First-principles data

formula  symmetry  case  method  result
β-Si3N4  P63/m  Pt on Si's site, charge -4, Pt relaxed off the site  HSE06  closest Pt···N contact distance among N atoms adjacent to Pt or to its site before relaxation 2.03 angstrom; stretching constant k(Pt–N) for the nearest N among atoms neighboring Pt or its starting site 16.5 eV/Å²; d(Pt–N) for the 2nd closest N neighboring Pt or its starting site 2.05 angstrom; spring constant for stretching between platinum and the 2nd closest nitrogen atom adjacent to it or to its initial position 12.3 eV/Å²; closest Pt···Si contact distance among Si atoms adjacent to Pt or to its site before relaxation 2.26 angstrom; stretching constant k(Pt–Si) for the nearest Si among atoms neighboring Pt or its starting site 12.2 eV/Å²
alpha-gallium nitride  -  Pt_Ga, charge state 0, 3 unpaired spins  HSE06  Pt–N distance to the 4 nearest N neighbors 2.09 angstrom; Pt–N stretching force constant for the 4 nearest N neighbors 6.9 eV/Å²